According to LDA, the (010) surface of Co1 P1 Ti1 (Pnma) (3.5 Å thick) has a work function φ of 4.51 eV.
At the PBEsol level, the (010) surface of Pb4 S1 Se1 Te2 (C2/m) (8.8 Å thick) shows a surface energy of 0.34 J m⁻².
According to HSE06, the (010) surface of Cd1 Mg1 Se4 Zn2 (Cm) (8.2 Å thick) has a nearest-neighbor distance averaged over all atoms of 2.459 Å, a film thickness t from the outermost nuclear positions of 6.659 Å and a minimum interatomic distance of 2.393 Å.
At the r2SCAN level, a neutral missing hafnium atom in Al3 Cr1 Ge2 Hf3 (P31m) (relative to the pure elements, supercell of 27 atoms) (remark: doubtful) shows an E_f of 1.66 eV.
According to MACE-MPA-0 (machine-learned potential), Co2 Cu1 Fe1 Ge8 La4 (Cm) has a B0 of 85 GPa.
At the HSE06 level, the (100) surface of SrIr2Si2 (I4/mmm) (4.1 Å film) (remark: doubtful: it includes the strain energy of another functional's geometry) shows a surface energy of 1.79 J m⁻².
According to HSE06, silicon at the arsenic position in Ag2 As1 Na1 O4 (I-42m) (on 1 of 4 sublattice sites) (remark: doubtful: a hybrid seldom loses a moment, so this one has probably kept a false state from its start) has a calculated maximum gap around the Fermi energy of 1.905 eV, a calculated electronic gap between occupied and empty levels of 0.000 eV, a net spin magnetization integrated over the cell of 0.000 μ_B and a maximum spin magnetic moment on a single atom of 0.000 μ_B.
According to PET-OMat-S (machine-learned potential), Fe3 Ni4 Pd1 (Cmmm) has a volume of 11.8 Å³/atom.
At the r2SCAN+rVV10 level, a neutral gold antisite on the zinc site in Au1 Ni1 Rh1 Zn3 Zr3 (P3) (relative to the pure elements, supercell of 27 atoms) (remark: doubtful: it includes the strain energy of another functional's geometry) shows an E_f of -0.04 eV.
According to r2SCAN+D3(BJ), a two-dimensional (2D) nanosheet of Ag1 B1 Se2 (P-1) (thickness of 2 layers) has an ionization potential of 5.69 eV.
At the r2SCAN level, a neutral zirconium antisite on the germanium site in Ge1 Si3 Ti1 Zr1 (C222_1) (36-atom supercell) shows a mean density of states in a window of roughly ±0.4 eV centred on EF of 0.391 states/eV per atom.
At the HSE06 level, the (11-20) surface of MgV4GaC2 (P-6m2) (7.3 Å film) shows a mean density of states in a window of roughly ±0.2 eV centred on EF of 0.473 states/eV per atom.
According to r2SCAN+rVV10, the (11-20) surface of Cl1 H1 Ni1 O1 (P6_3mc) (6.6 Å thick) has an ionization potential of 6.78 eV.
According to MACE-MPA-0 (machine-learned potential), a neutral missing molybdenum atom (site 3 of 4) in Mo3 Ta1 (P4/mmm) (supercell of 32 atoms, under molybdenum-rich conditions) has an E_f of 3.48 eV.
At the PBEsol level, sulfur at the iodine position (next to 3 K, 2 Na and 1 Tl) in I4 K2 Na1 Tl1 (P2/m) (on 1 of 16 sublattice sites) shows a net spin magnetization integrated over the cell of 1 μ_B and a maximum spin magnetic moment on a single atom of 0.287 μ_B.
According to HSE06, the (11-20) surface of Co3Ag (P-6m2) (7.7 Å film) has a calculated band-gap energy of 0.00 eV.
At the HSE06 level, the (110) surface of O1 Ta1 (Pm-3m) (15.8 Å thick) shows a work function φ of 3.18 eV.
According to MACE-MPA-0 (machine-learned potential), silicon at the gallium position (next to 1 P and 3 Sb) in Ga4 In1 P2 Sb3 (Cm) (on 1 of 12 sublattice sites) has a substitution energy of 0.73 eV.
At the MEAM (force field) level, the (001) surface of Rh (9.4 Å thick) shows a surface energy of 2.91 J m⁻².
At the PBEsol+DMFT level, the (110) surface of MnRuNiAl (F-43m) (6.2 Å film) shows a max. long-lived d moment (PM state) of 3.785 μ_B and a max. d-shell μ_inst of 3.906 μ_B.
At the r2SCAN level, a neutral missing chromium atom in Cr1 Fr1 K2 O4 (I-42m) (32-atom supercell) shows a calculated electronic gap between occupied and empty levels of 0.000 eV.
At the HSEsol level, the (111) surface of Nb (Fd-3m) (15.4 Å thick) shows a work function φ of 4.22 eV. Experiment gives Nb (Im-3m) a work function of 4.37 eV (single crystal, (111) face, recommended from several methods).
According to HSE06, the (111) surface of Al2 Hf6 N1 (Fm-3m) (5.0 Å thick) has a work function φ of 4.33 eV.
At the rev-vdW-DF2 level, Bi8SeS5Te6 (Pm) shows a formation energy per atom of -0.36 eV/atom.
According to r2SCAN+SOC, Ta3V3Si2 (R32) has a formation energy per atom of -0.37 eV/atom.
At the r2SCAN level, O1 S2 W1 (Cmme) (remark: doubtful: the cell and its end members may not have kept one structure) shows an E_mix (ref. WO3 and WS3, both P4/nmm) of -22.48 meV atom⁻¹.
At the MACE-MPA-0 (machine-learned potential) level, As1 Au1 O4 (I-4) (remark: without LO-TO splitting) shows a highest optical phonon frequency at Γ of 744 1/cm.
According to HSE06, a neutral In vacancy in In2Se (P63/mmc) (24-atom cell) has a mean density of states in a window of roughly ±0.4 eV centred on EF of 0.174 states/eV per atom.
According to AM05, the (001) surface of Ni2 Si4 Ti3 (C2/m) (6.8 Å thick) has a work function φ of 3.85 eV.
At the WC level, a two-dimensional (2D) nanosheet of Se8 Ta1 Zr3 shows a work function φ of 5.13 eV.
At the r2SCAN+rVV10 level, a neutral missing aluminum atom in Al1 Ga3 Ni3 Pd1 (R3) (relative to the pure elements, supercell of 32 atoms) shows an E_f of 3.00 eV.
According to r2SCAN, a neutral missing arsenic atom (4-fold site) in As3 Cs1 Mg2 Zn2 (P-4m2) (relative to the pure elements, supercell of 32 atoms) has an E_f of 2.66 eV.